Calculated properties

Crystal  Space group  System  Theory  Remark  Result
Zr$_{3}$S$_{5}$Te  P3m1  -  rVV10  -  density of states within about 0.2 eV of the Fermi level 0.244 states/eV per atom; shear modulus (Hill average) 21.55 GPa; Young's modulus (Hill average) 53.92 GPa; elastic constant C11 110.5 GPa; elastic constant C12 24.37 GPa; elastic constant C13 12.42 GPa
VRuCoSi$_{3}$  R3m  +2% biaxial strain in the (0001) plane, other dimensions held  HISS  -  density of states within about 0.2 eV of the Fermi level 0.335 states/eV per atom; energy relative to the unstrained cell 15.20 meV/atom; mean in-plane stress, positive in tension 8.523 GPa
Zr$_{6}$Ga$_{2}$P  P-62m  -  DFT-PBEsol  -  density of states within about 0.2 eV of the Fermi level 0.965 states/eV per atom; shear modulus (Hill average) 65.04 GPa; Young's modulus (Hill average) 166.6 GPa; elastic constant C11 214.1 GPa; elastic constant C12 80.56 GPa; elastic constant C13 89.03 GPa
LaIrZn  P-6m2  -  DFT (LDA)  -  density of states within about 0.2 eV of the Fermi level 0.450 states/eV per atom; mean Fermi velocity 4.244 10⁵ m/s
Hf$_{2}$MnRh  P4/mmm  -  MN15-L  -  density of states within about 0.2 eV of the Fermi level 0.255 states/eV per atom; mean Fermi velocity 4.318 10⁵ m/s
Ag5Sn  R32  -  r2SCAN+D3(BJ)  -  density of states within about 0.2 eV of the Fermi level 0.265 states/eV per atom
SrCd$_{2}$PtPb  I4mm  on the lattice of SrMg2PtPb  DFT-r2SCAN  -  density of states within about 0.2 eV of the Fermi level 0.499 states/eV per atom
MoTaNb$_{2}$W$_{4}$  C2/m  -  DFT-PBEsol  -  density of states within about 0.2 eV of the Fermi level 0.469 states/eV per atom; shear modulus (Hill average) 109.7 GPa; Young's modulus (Hill average) 289.6 GPa; Poisson's ratio (Hill average) 0.320; longitudinal speed of sound in a polycrystal 5.196 km/s; transverse speed of sound in a polycrystal 2.674 km/s
PtCu3  Cmmm  on the lattice of PtPd3  DFT (LDA)  -  density of states within about 0.2 eV of the Fermi level 0.428 states/eV per atom; mean Fermi velocity 5.993 10⁵ m/s
ScTe  P63/mmc  at 4.5 GPa  DFT-PBEsol  -  density of states within about 0.2 eV of the Fermi level 0.500 states/eV per atom
hexagonal titanium diboride  -  -2.25% uniaxial strain along [11-20], other dimensions held  r2SCAN+rVV10  -  density of states within about 0.2 eV of the Fermi level 0.127 states/eV per atom; energy relative to the unstrained cell 9.786 meV/atom; uniaxial stress, positive in tension -16.40 GPa
CdCuOS  P4/nmm  -0.75% biaxial strain in the (100) plane  DFT (LDA)  -  density of states within about 0.2 eV of the Fermi level 0.298 states/eV per atom
HfMoPtS$_{6}$  P3m1  -  DFT (LDA)  -  density of states within about 0.2 eV of the Fermi level 0.200 states/eV per atom
W$_{6}$GeSi$_{2}$  P-62m  -  DFT-HSE06  -  density of states within about 0.2 eV of the Fermi level 0.358 states/eV per atom
ZnBiTe  Pmn2$_{1}$  on the lattice of NiBiTe  DFT-r2SCAN  doubtful  density of states within about 0.2 eV of the Fermi level 0.397 states/eV per atom
ZnYAl$_{4}$  Immm  -  DFT-HSE06  -  density of states within about 0.2 eV of the Fermi level 0.272 states/eV per atom
Sr2Al3Sn  R-3m  -  OFR2  -  density of states within about 0.2 eV of the Fermi level 0.433 states/eV per atom
RhRu$_{2}$Al$_{3}$  P4/mmm  -  r2SCAN-L  -  density of states within about 0.2 eV of the Fermi level 0.609 states/eV per atom
YPt$_{3}$B  P4mm  -  DFT (LDA)  -  density of states within about 0.2 eV of the Fermi level 0.180 states/eV per atom
Lu$_{2}$NS  R3m  on the lattice of Sc2NS  DFT-r2SCAN  -  density of states within about 0.2 eV of the Fermi level 0.349 states/eV per atom; mean Fermi velocity 4.636 10⁵ m/s; Drude plasma energy (mean over directions) 3.933 eV; Drude plasma energy (in the basal plane) 4.581 eV; Drude plasma energy (along c) 2.106 eV; resistivity times mean free path, ρλ (mean over directions) 16.33 10⁻¹⁶ Ω m²
VTaCB  P-6m2  on the lattice of VTaCN  DFT (LDA)  -  density of states within about 0.2 eV of the Fermi level 0.323 states/eV per atom; mean Fermi velocity 4.577 10⁵ m/s
AuGeTe$_{4}$  C2/m  +2.4% biaxial strain in the (010) plane  DFT (LDA)  -  density of states within about 0.2 eV of the Fermi level 0.539 states/eV per atom
LuPd2Sn  Fm-3m  -  r2SCAN+SOC  -  density of states within about 0.2 eV of the Fermi level 0.411 states/eV per atom; mean Fermi velocity 6.039 10⁵ m/s
RhCu$_{2}$In  P4/mmm  -  DFT-PBEsol  -  density of states within about 0.2 eV of the Fermi level 0.249 states/eV per atom; mean Fermi velocity 6.498 10⁵ m/s; shear modulus (Hill average) 70.50 GPa; Young's modulus (Hill average) 185.2 GPa; elastic constant C11 235.1 GPa; elastic constant C12 152.9 GPa